{"formula": "SiHCl₃ adsorbed on CsCl-type RuSi(110), Ru/Si termination, O precoverage 12.3 nm⁻²", "case": "surface cell area 0.97 nm²", "xc": "RPBE//rev-vdW-DF2", "remark": "the same calculation in rev-vdW-DF2 missed its lab check on clean surfaces; the surface itself rearranges; the layer rearranges into a lower form than its reference; the layer has a lower arrangement that the search missed; the search may have missed a lower arrangement of the layer; may include a further rebuilding of the surface", "surface binding energy of the adsorbate, Eb (negative if bound) [eV]": 0.25}
{"formula": "adsorbed HCOOH on Mo(321) (cyclopentadienyl precoverage 2.4 nm⁻²)", "case": "surface cell area 1.67 nm²", "xc": "RPBE//rev-vdW-DF2", "remark": "the same calculation in rev-vdW-DF2 missed its lab check on clean surfaces; the layer has a lower arrangement that the search missed", "surface binding energy of the adsorbate, Eb (negative if bound) [eV]": -0.41}
{"formula": "O₃ on Ru(10-15) precovered with 1.8 ethylbenzene molecules per nm²", "case": "1.69 nm² cell, PhEt: ethylbenzene", "xc": "optB88-vdW//rev-vdW-DF2", "remark": "the same calculation in rev-vdW-DF2 missed its lab check on clean surfaces; includes a transfer of charge that depends on the cell, and is probably overstated; an adsorbed state may be short-lived; only a state on top of the layer, and a chemisorbed one may have been missed; it may split as it lands", "surface binding energy of the adsorbate, Eb (negative if bound) [eV]": -1.24}
{"formula": "Hf(NMe2)4 adsorbed on bare monoclinic ZrO2(001)", "case": "not dissociated, surface concentration 0.93E14 cm-2", "xc": "r2SCAN+rVV10", "remark": "not checked against measurements; partly dissociated, with a bond stretched by over 18%; the clean slab may have lower forms", "adsorption energy, negative when adsorption is favourable [eV]": -4.70}
{"formula": "Sn(NMe2)4 adsorbed on α-cristobalite SiO2(101) with 4.9 F per nm²", "case": "not dissociated, surface concentration 0.61E14 cm-2", "xc": "HSE06-D3//r2SCAN+rVV10", "remark": "not checked against measurements", "adsorption energy, negative when adsorption is favourable [eV]": -0.75}
{"formula": "hexafluorobutadiene adsorbed on chlorinated monoclinic HfO2(-111), with 2.3 terminal Cl and 6.9 bridging Cl per nm²", "case": "not dissociated, surface concentration 0.76E14 cm-2", "xc": "r2SCAN+rVV10", "remark": "not checked against measurements", "adsorption energy, negative when adsorption is favourable [eV]": -0.47}
{"formula": "SiH3CH3 adsorbed on Co/Si-terminated CoSi(100) precovered with 3.4 CO per nm²", "case": "1.17 nm² cell", "xc": "rev-vdW-DF2", "remark": "this method missed its lab check on clean surfaces", "surface binding energy of the adsorbate, Eb (negative if bound) [eV]": -1.41}
{"formula": "HfCp(NMe2)3 adsorbed on hydroxylated bixbyite In2O3(111), with 3.4 bridging OH per nm²", "case": "not dissociated, surface concentration 0.56E14 cm-2", "xc": "RPBE-D3//r2SCAN+rVV10", "remark": "not checked against measurements; a bond of the surface opens", "adsorption energy, negative when adsorption is favourable [eV]": -1.08}
{"formula": "Cl(ads) on Al₃Ti(110) (Al termination, C precoverage 8.6 nm⁻²)", "case": "surface cell area 1.4 nm²", "xc": "rev-vdW-DF2", "remark": "this method missed its lab check on clean surfaces; the surface itself rearranges; the layer rearranges into a lower form than its reference; may include a further rebuilding of the surface", "surface binding energy of the adsorbate, Eb (negative if bound) [eV]": -4.54, "ΔΔE_ads vs. clean surface (positive = weaker binding) [eV]": -0.84}
{"formula": "Si₂H₆/Ir(211) precovered with hfac at a density of 1.6 nm⁻²", "case": "1.82 nm² cell, hfac: hexafluoroacetylacetonate", "xc": "rev-vdW-DF2", "remark": "this method missed its lab check on clean surfaces; it may split as it lands", "surface binding energy of the adsorbate, Eb (negative if bound) [eV]": -0.43}
{"formula": "atomic Cl adsorbed on δ-Ni₂Si(100) (indexed with b < a < c, Ni termination) pre-dosed to 7.6 O per nm²", "case": "surface cell area 1.05 nm²", "xc": "optB88-vdW//rev-vdW-DF2", "remark": "the same calculation in rev-vdW-DF2 missed its lab check on clean surfaces; the surface itself rearranges; the layer has a lower arrangement that the search missed; may include a further rebuilding of the surface", "surface binding energy of the adsorbate, Eb (negative if bound) [eV]": -3.44}
{"formula": "WCl₅ on defective single-layer MoS₂ (unsupported), with 1 in 16 S sites of the top S layer vacant", "case": "not dissociated, surface concentration 0.72E14 cm-2", "xc": "HSE06-D3//r2SCAN+rVV10", "remark": "not checked against measurements; at best metastable, as a reacted form is lower in r2SCAN+rVV10", "adsorption energy, negative when adsorption is favourable [eV]": -1.05}